Simulation summary

At the PET-OMat-S (machine-learned potential) level, Ag4AlGa3Te8 (space group P1, triclinic) shows a mean atomic volume of 31.1 Å^3/atom.
According to r2SCAN meta-GGA, a neutral Sn vacancy in Ti2Ir2Sn (space group P4/mbm) (30-atom cell) has an electronic DOS in a window of about ±0.4 eV centered on the Fermi energy of 0.498 states/eV per atom.
According to WC, a Ti2VGe6(001) slab (space group C222, orthorhombic) (20.0 Å film) has an electronic DOS in a window of about ±0.2 eV centered on the Fermi energy of 0.567 states/eV per atom.
At the DFT (PBEsol) level, Y3CuO (space group Cmcm) shows a bulk modulus of 85 GPa.
According to r2SCAN+D3(BJ)-ATM, BeHg2Te3 (space group P3m1, trigonal) has a formation energy per atom of -0.18 eV atom⁻¹.
According to DFT (PBEsol), Hf2Ti4In2C (space group I4/mmm, tetragonal) has an electronic DOS in a window of about ±0.2 eV centered on the Fermi energy of 1.097 states/eV per atom.
According to PET-OMat-S (machine-learned potential), K2TlVSe4 (space group I-42m) has a lowest zone-center optical phonon frequency (negative if imaginary) of 37.74 1/cm.
At the PET-MAD-S 1.6 (machine-learned potential) level, LaPtSi2 (space group Cmcm) shows an isotropic shear modulus μ (Hill approximation) of 50.44 GPa, a Hill Young's modulus EH of 129.5 GPa, a Poisson's ratio (Hill) of 0.283, a longitudinal sound velocity vl (polycrystalline) of 4.505 km/s, a transverse elastic wave velocity in the polycrystal of 2.476 km/s and a Debye temperature ΘD from the average sound velocity of 304.3 K.
According to r2SCAN meta-GGA, substitutional Gd on the Th site (Gd_Th) in ThRh4B4 (space group P4_2/nmc, tetragonal) (1 in 4) has an electronic DOS in a window of about ±0.4 eV centered on the Fermi energy of 0.397 states/eV per atom, a spin polarisation near the Fermi level of -0.28 %, a net spin magnetisation per cell of 7.079 μB and a largest local spin magnetic moment μ_spin of 7.064 μB.
At the r2SCAN meta-GGA level, a NiBi3(010) slab (space group Pnma, orthorhombic) (6.1 Å film) shows a surface energy γ of 0.42 J/m².
At the r2SCAN+rVV10 level, an Ir2Co(100) slab (space group C2/m, monoclinic) (18.6 Å film) shows a magnetization M of 0.91 μB/atom.
According to HSE06 hybrid DFT, Mn2CoNi (space group I-4m2, tetragonal) has a magnetization M of 2.52 μB/atom.